Computed values

amorphous InGaZnO4, metal atom (of those within 4 Å) whose 1s level changes most at an O vacancy (charge +2)
functional: r2SCAN meta-GGA
remark: such values missed their lab check, which had only other elements; a learned potential made the glass; some sites include a lasting rearrangement of the glass
average magnitude of C_Q = e²qQ/h for ¹¹⁵In over 21 sites where the species is In: 262 MHz
unsigned quadrupolar coupling C_Q of the ¹¹⁵In nucleus, lowest value among 21 sites where the species is In: 139 MHz
upper end of the range of ¹¹⁵In C_Q magnitudes at 21 indium sites: 395 MHz
SD (1σ) of abs(C_Q) for ¹¹⁵In over 21 In sites: 84 MHz
mean abs(C_Q) of ¹¹⁵In bonded to 4 O (8 sites): 304 MHz
mean abs(C_Q) of ¹¹⁵In bonded to 5 O (13 sites): 237 MHz